| crystal | space group | method | remark | magnetic moment [μ_B/atom] |
|---|---|---|---|---|
| Cu2HfO4 | I41/a | r2SCAN+U | the magnetic order is undecided | 0.00 |